Simulation summary

According to PBEsol ΔSCF on HSE06 geometries, an O atom (bonded to 2 Si at 1.63 to 1.66 Å with an angle of 145°; 2.5 Å from the defect's centre; 0.1 Å into the Si from the interface) at a regular Si-Si bond with added S (charge 0; 1.5 Å into the Si from the interface) in a stack of SiO2 on (001) silicon (model 3) (remark: atoms' shifts narrowly missed their lab check; one small model of the interface) has a change in the same atom's O 1s binding energy on introducing the defect of 0.40 eV, an O 1s ΔBE, initial-state part (with defect minus without, same atom) of 0.32 eV and an O 1s ΔBE, final-state part (with defect minus without, same atom) of 0.08 eV.

At the r2SCAN ΔSCF on r2SCAN+rVV10 geometries level, an O atom (in OH; bonded to H, and to Si of the surface; donating an H bond to O) of reacted H2O2 (split into OH (with H from the slab, on Si) and H2O (with no bond to the surface)) on 4H-SiC(0001) surface with each topmost Si atom capped by one H atom (adsorption density 1.02 nm⁻²) (remark: not checked against measurements; other products may be lower) shows a ΔEB(O 1s) relative to gas-phase H2O2 (O bonded to H and O) of -4.28 eV, an initial-state part of the O 1s shift (relative to O bonded to H and O in gaseous H2O2) of -1.72 eV and a final-state (screening) part of the O 1s shift (relative to O bonded to H and O in gaseous H2O2) of -2.56 eV.

At the HSE06 ΔSCF on r2SCAN geometries level, Al on Ga's site next to Si on Ga's site in InGaZnO4 (P2/m) (Ga and Zn ordered in rows, charge +1, atom: O with 1 Si at 1.63 Å and 2 Zn at 2.02 to 2.03 Å, 1.6 Å from the defect) (remark: such values missed their lab check) shows an O 1s binding energy shift with respect to the corresponding site in the pristine bulk of 0.91 eV and an O 1s binding energy minus its site-averaged value in the defect-free lattice of 0.97 eV.

According to PBEsol ΔSCF on r2SCAN geometries, an O atom (bonded to 2 Hf at 2.15 to 2.26 Å and 3 W at 2.20 to 2.58 Å; 1.6 Å into the amorphous HfO2 from the electrode's outer plane) in a stack of metal-insulator-metal structure with W(110) electrodes and an amorphous HfO2 dielectric (remark: atoms' shifts narrowly missed their lab check; one small model of the interface; the stack has a lower, rebuilt form; the shift's zero is unsure by a few tenths of an eV) has an O 1s XPS chemical shift referenced to the average binding energy of amorphous HfO2 sites 3 to 5.5 Å from the metal of 0.62 eV, an initial-state O 1s core-level BE shift (zero at the mean line 3–5.5 Å from the metal in amorphous HfO2) of 1.33 eV and a core-hole screening contribution to the O 1s shift with respect to the average line in the amorphous HfO2 between 3 and 5.5 Å from the metal of -0.71 eV.

At the r2SCAN ΔSCF level, an O atom (of a hydroxyl; neighbours Ga at 1.90 Å (which has 4 O), Ga at 1.97 Å (5 O); H at 0.971 Å; 0.97 Å from the defect) at interstitial H (charge +1; as a hydroxyl; nearest metals Ga at 2.4 Å, Ga at 2.4 Å, Zn at 2.4 Å, Ga at 2.7 Å and Zn at 2.8 Å) in amorphous indium gallium zinc oxide with an atomic ratio of In:Ga:Zn = 1:2:1 (remark: a learned potential made the glass; without the cell's charged background, about 0.2 eV higher per unit of positive charge) shows a ΔEB(O 1s) with respect to the pristine-film O average of 2.00 eV.

According to HSE06 ΔSCF on r2SCAN geometries, interstitial Ti in monoclinic HfO2 (P21/c) (charge +2, atom: O with 1 Ti at 1.93 Å and 3 Hf at 2.16 to 2.25 Å, 1.9 Å from the defect) (remark: such values missed their lab check; the ground state's spin is unsure) has an O 1s binding energy shift with respect to the corresponding site in the pristine bulk of 1.05 eV and an O 1s binding energy minus its site-averaged value in the defect-free lattice of 0.79 eV.

According to HSE06 ΔSCF on r2SCAN geometries, the F-H pair (F_O–H_i) in HfO4Zr (No. 7) (polar orthorhombic phase, Hf and Zr in alternate (001) planes, charge 0, on the O site with 2 Zr at 2.04 to 2.16 Å and 1 Hf at 2.13 Å, atom: O with 2 Zr at 2.14 to 2.15 Å and 2 Hf at 2.16 to 2.27 Å, 4.3 Å from the defect) (remark: such values missed their lab check) has an O 1s binding energy shift with respect to the corresponding site in the pristine bulk of 0.24 eV and an O 1s binding energy minus its site-averaged value in the defect-free lattice of 0.48 eV.

According to PBEsol ΔSCF on HSE06 geometries, an O atom (bonded to 1 Si at 1.63 Å and 2 Hf at 2.08 to 2.22 Å; 4.7 Å from the defect's centre; 1.0 Å into the amorphous HfO2 from the interface) at an O vacancy (charge -2; 3.1 Å into the amorphous SiO2 from the interface) in a stack of amorphous HfO2 on an amorphous SiO2 substrate (remark: atoms' shifts narrowly missed their lab check; one small model of the interface) has a change in the same atom's O 1s binding energy on introducing the defect of -0.60 eV, an O 1s ΔBE, initial-state part (with defect minus without, same atom) of -0.55 eV and an O 1s ΔBE, final-state part (with defect minus without, same atom) of -0.05 eV.